Simulation summary

compound; space group; system; functional; result
tetragonal Ag2CuSbS4; I-4, no. 82; -; HSE06; "calculated lowest direct bandgap 0.86 eV; calculated Eg^SOC 0.86 eV"
LaMgGeSi; I41/amd; -; r2SCAN; "density ρ 4.96 g/cc; energy relative to the most stable decomposition products -24 meV/atom; cohesion energy 4.24 eV atom⁻¹; density of states at the Fermi level 0.21 per eV per atom"
rhombohedral Sc8CN3; R-3m, no. 166; As at an interstitial site (As_i); r2SCAN; "binding energy of a single interstitial As atom 1.97 eV; excess volume of the cell with one added As atom over the pristine cell 22.0 Å³; net spin moment change of the simulation cell after inserting one arsenic atom 0.00 μ_B"
Dy3Ni3Cu; Cmcm; -; r2SCAN; "elastic shear modulus 22 GPa; elastic modulus 61 GPa"
rock-salt zirconium(IV) carbide; -; (100) face; the study of adsorption in HSE06+D4 (starting from r²SCAN's structures); "H* adsorption energy ΔE_ads (hybrid DFT, HSE06+D4) -0.80 eV; Cl* adsorption energy ΔE_ads (hybrid DFT, HSE06+D4) -0.56 eV; hydrogen adsorption energy minus chlorine adsorption energy using HSE06 with the D4 dispersion correction -0.24 eV"
tetragonal RaCo2V2O8; I41/acd, no. 142; -; r²SCAN+U; "elastic shear modulus 49 GPa; elastic modulus 125 GPa"
cubic Cu5FeO8; F-43m, no. 216; -; r²SCAN+U+rVV10; "density ρ 5.95 g/cc; energy relative to the most stable decomposition products 82 meV/atom"
monoclinic SiSeS; P21/c, no. 14; K at an interstitial site (K_i); r²SCAN+rVV10, against HSE06's band edges; "donor ionization energy 0.78 eV; acceptor ionization energy 2.92 eV; ionisation energy of the defect's deepest level with respect to the closer band edge 0.78 eV"
monoclinic LiSiF5; C2/c, no. 15; (10-1) face; r²SCAN+rVV10; surface energy 0.32 J m⁻²
ZrTa11Si24; C2; (13-1) surface; r2SCAN; surface energy 2.27 J m⁻²
orthorhombic potassium metastannate; Pnma, no. 62; (011) face; r2SCAN; surface energy 0.44 J m⁻²
monoclinic AgZnInTe3; Cm, no. 8; (112) face; r2SCAN; surface energy 0.30 J m⁻²